Computed values

| crystal | symmetry | system | theory | volume per atom [Å3/atom] |
|---|---|---|---|---|
| B4 In3 O12 Y1 | R32, no. 155 | at 16 GPa | HSE06 | 10 |
| ordered Sr0.5Ca0.5CuAl3 | Amm2, no. 38 | - | PBEsol | 19 |
| S2 Te2 V1 W1 | P-6m2, no. 187 | no spin | rev-vdW-DF2 | 21 |
| C14H10P2 | P21/c, no. 14 | - | rVV10 | 11 |
| FeCo6Pt7 | C2/m | +1% biaxial strain in the (001) plane | PET-OMat-S (machine-learned potential) | 14 |
| ordered Y3Sc0.5In0.5N4 | P2/m, no. 10 | -1% biaxial strain in the (100) plane | PET-MAD-S 1.6 (machine-learned potential) | 14 |
| Ag1 Au3 Cu3 | I4mm, no. 107 | - | r2SCAN+SOC | 15 |
| Ba1 Li1 Te3 Y1 | P21/m, no. 11 | - | HSE06 | 34 |
| ordered Y3Au2Al0.5Ga0.5 | Fmmm, no. 69 | - | r2SCAN+D3(BJ)-ATM | 23 |
| Ag1 La1 Pt4 | F-43m, no. 216 | - | OFR2 | 18 |
| Co2 Ni2 Pd1 Pt5 | P2/m, no. 10 | -2% uniaxial strain along [100] | EAM (force field) | 13 |
| Ir2 Nb1 | P6/mmm, no. 191 | - | HSE06 | 15 |